Computed values

Compound & Symmetry & System & Method & Remark & Result \\
\hline
amorphous SiO2 with 4.1×10¹⁴ OH/cm² & - & reaction OH* + phenol → OPh* + H2O, cell footprint 1.45 nm² & HSE06-D3(BJ)//r2SCAN+rVV10 & r2SCAN+rVV10 missed its lab check on barriers; one patch of a glass that a learned potential made; the adsorbed and transition states count from slightly different forms of the surface; the slab has a lower form & surface reaction barrier starting from the adsorbed state 1.58 eV \\
β-Ga2O3 & C2/m & C on O's site, on the O site with 4 Ga neighbours at a mean 2.01 Å, net spin 1 μB at charge -1 and 0 μB at charge -2, in a metastable form at charge -1 & HISS & the host also self-traps holes; such values missed their lab check & PL band width W(0 K) for hole capture by the -2 state 0.53 eV \\
atomic Br adlayer on Si-terminated TiSi(210) (b < c < a) & - & 0.97 nm² of surface per periodic cell & rev-vdW-DF2 & - & work function Φ at 9.2 nm⁻² 5.34 eV; mean atoms-in-molecules (Bader) net charge per adsorbate at 9.2 per square nanometre -0.50 e; work function Φ at 10.3 nm⁻² 5.51 eV; mean atoms-in-molecules (Bader) net charge per adsorbate at 10.3 per square nanometre -0.49 e \\
amorphous RuO2 film on Ru(0001) bearing 3.8 OH/nm² (model of the native oxide on Ru) & - & MoOF4 adsorbed, cell footprint 1.57 nm² & transition-state theory on r2SCAN+rVV10 & not checked against measurements; a structure isn't fully relaxed; one patch of a glass that a learned potential made; the reference surface relaxed to a lower form & molecular desorption activation energy from the local Arrhenius slope at 250 °C 2.08 eV; log10 of the pre-exponential factor for molecular desorption in s⁻¹ at 250 °C 17.8; log10 k_des (k_des in s⁻¹) for desorption of the intact molecule at 150 °C -7.1; log10 k_des (k_des in s⁻¹) for desorption of the intact molecule at 250 °C -2.3; log10 k_des (k_des in s⁻¹) for desorption of the intact molecule at 350 °C 0.9; log10 k_des (k_des in s⁻¹) for desorption of the intact molecule at 450 °C 3.2 \\
substitutional Mg at the Nb site 1.2 Å below the Si-terminated NbSi2(10-12) surface & - & - & r2SCAN+rVV10 on rescaled rev-vdW-DF2 geometries & the same calculation in rev-vdW-DF2 missed its lab check on pure metals & Mg_Nb defect formation energy with chemical potentials from solid Mg and solid Nb 1.23 eV; segregation energy relative to the equivalent site 4.1 Å below the surface (negative if this site is favored) -1.88 eV \\
amorphous Si3N4 with 4.3 NH2 and 4.3 NH per nm² & - & reaction MeSH → SMe* + H* (by S-H scission, opening one of the surface's Si-N bonds; MeSH = methanethiol), 1.16 nm² cell, gas at 10 Pa & transition-state theory on r2SCAN+rVV10 & this method missed its lab check on sticking probabilities; its edge-sharing tetrahedra may be unusually reactive; one patch of a glass that a learned potential made; the product can fall back, so it assumes a further step that takes 1 s; the slab has a lower form; with estimated vibrations & log10(net TOF / s⁻¹) at 150 °C, without competing reactions -6.3; log10(net TOF / s⁻¹) at 250 °C, without competing reactions -7.4; log10(net TOF / s⁻¹) at 350 °C, without competing reactions -8.2; log10(net TOF / s⁻¹) at 450 °C, without competing reactions -8.7 \\
amorphous InGaZnO4 & - & O atom (bonded to 1 In and 2 Zn; to 2 In and 2 Zn without the defect; 2.67 Å from the defect) at interstitial H (charge -1; as H on metal; nearest metals Zn at 1.8 Å, In at 1.8 Å, In at 2.6 Å, In at 3.2 Å and Ga at 3.3 Å) & HSE06 on r2SCAN geometries & such values missed their lab check; a learned potential made the glass; usually not the lowest form at this charge; includes a lasting rearrangement of the glass & ¹⁷O quadrupole coupling C_Q (eQV_zz/h) 4.33 MHz \\
non-crystalline In–Ga–Zn oxide with [In]:[Ga]:[Zn] = 4:2:3 & - & O atom (bonded to 4 In; 3.93 Å from the defect) at interstitial H (charge -1; as H on metal; nearest metals Zn at 1.7 Å, Zn at 1.8 Å, In at 2.4 Å, In at 3.2 Å and Ga at 3.2 Å) & LAK on r2SCAN geometries & such values missed their lab check; a learned potential made the glass; usually not the lowest form at this charge; includes a lasting rearrangement of the glass & ¹⁷O quadrupole coupling C_Q (eQV_zz/h) 1.82 MHz \\
an adatom of In on free-standing monolayer InSe & - & - & rev-vdW-DF2 & a shallow level, mostly set by the cell's size; depends on the cell's size; such values missed their lab check & trap level E_t − E_v (+/0) 1.12 eV; trap depth E_c − E_t (+/0) 0.34 eV; charge-state transition energy E(+1/0) on the absolute vacuum scale -5.03 eV \\
ruthenium monosilicide (RuSi) & Pm-3m & free-standing 0.76 nm thick (111) film, 9 atomic layers thick, Si-terminated top and bottom, current in the [1-21] direction at 300 K & RPBE on rescaled r2SCAN geometries & not checked against measurements & ballistic-limit G/W 7.06 G₀/nm; area-specific ballistic conductance G_bal/A 0.714 ×10¹⁵ S/m²; per-area ballistic conductance ratio (G/A)/(G/A)_bulk 1.61; fraction of bulk conductivity at the same constant scattering time 0.796 \\
gaseous Si(OH)2(OEt)2 & - & name: diethoxydihydroxysilane & ωB97M-V//ωB97X-D3(BJ) & - & energy change of the cation on relaxation from the neutral geometry -0.77 eV \\
D023 zirconium trialuminide & I4/mmm & Strukturbericht D0_23 & r2SCAN & not checked against measurements & contribution of open sheets to the total Fermi surface area 99 % \\